DFT results

compound	system	theory	remark	Cl–B bond length [Å]	distance from adsorbate Cl to the bonded surface Ti atom [Å]	height h above the top non-H atom of the adsorbate-free slab [Å]
bare, unpassivated (100) TiN	Cl atom (in BCl2; bonded to B, and to Ti of the surface; one of 2 alike) of the adsorbed product of the step BCl3 → BCl2* + Cl*, coverage 0.86 per nm²	r²SCAN+rVV10	the product may have lower forms	1.89	2.60	2.4